Computed values

Task: estimate the DFT (r2SCAN) result for Nb3Mn2Pd (I41/amd).
Answer: atomic volume 16.3 Å^3/atom

Task: estimate the r2SCAN+U result for BiMnO$_{4}$B (Pnma).
Answer: atomic volume 13.3 Å^3/atom

Q: What does DFT (r2SCAN) give for L21 AlZrCu$_{2}$?
A: The atomic volume is 14.9 Å^3/atom.

Task: estimate the r2SCAN+rVV10 result for Mo$_{2}$Cu$_{2}$Te$_{5}$ (P$\bar{3}$m1).
Answer: atomic volume 23.9 Å^3/atom